First-principles data

When Sc3SbTe2 (space group Immm) is calculated with r²SCAN, the formation energy is -1.25 eV per atom.
When Ca4Au3Sb (space group Im-3m) is calculated with r²SCAN+rVV10, the volume is 24.3 Å³ per atom.
We ran r²SCAN on Sr3CaHf4O12 (space group Pm) and found that its density is 7.48 g/cm³, its energy above competing phases is 8 meV/atom and its cohesive energy is 6.99 eV/atom.
We ran HSE06+D3 on SnS (space group Pnma) and found that its net magnetic moment is 0.00 μB per atom.